At the LDA level, PbSn2ZnSe3S (space group No. 1) (remark: doubtful: it includes the strain energy of another functional's geometry) shows a ΔE_mix vs. Cm PbSn2ZnS4 and Cm PbSn2ZnSe4 of 11.40 meV atom⁻¹.